DFT results

Calculations on Mn substituting for Ni at the Σ7 (321)[-111] symmetric tilt grain boundary in CsCl-type NiAl (one solute atom per 0.92 nm²) with r2SCAN meta-GGA (remark: not checked against measurements) yield an impurity segregation energy at the most favourable site with respect to a substitutional lattice site in bulk NiAl (negative = exothermic) of -0.56 eV.